Crystal & System & Functional & Remark & Log10 of the rate of crossing the barrier in s⁻¹ (from the gas at 1 Torr, per free site, 25 °C) & Log10 of the rate of crossing the barrier in s⁻¹ (from the gas at 1 Torr, per free site, 250 °C) & Log10 of the rate of crossing the barrier in s⁻¹ (from the gas at 1 Torr, per free site, 600 °C) & Log10 of the rate constant of crossing the barrier in s⁻¹ (from the adsorbed state, 25 °C) & Log10 of the rate constant of crossing the barrier in s⁻¹ (from the adsorbed state, 250 °C) \\
\hline
Si(100)-(2×1) passivated with one Br per dimer atom (two per dimer) & etch step (*Si)2(*SiBr)SiBr + HBr(g) → (*Si)(*SiBr)SiBr2 + *SiH (HBr breaking the Si-Si back bond), 1.18 nm² cell & transition-state theory on rev-vdW-DF2//r²SCAN+rVV10 & r2SCAN+rVV10 missed its lab check on barriers; a higher saddle may lie on the way; other bonds change too & -29.3 & -15.6 & -8.2 & -22.6 & -8.0 \\